Simulation summary

aqueous [AuCl3(OH)]⁻, square planar, singlet
functional: B3LYP-D4/C-PCM with no outer waters
r(Au–Cl): 2.334 Å
length of the Au–O(H) bond: 2.004 Å